DFT results

formula; space group; system; theory; Ti–S separation in the most stable configuration found [angstrom]
Mo; Im-3m, No. 229; substitutional Ti-S pair (both on Mo sites), supercell, N_sites = 108; DFT (r2SCAN); 2.75